Simulation summary

Within r2SCAN+U, neutral V_O in NiRh3O8 (space group Fmmm, no. 69) is found to have a change in net magnetic moment per vacancy of 0.93 μ_B.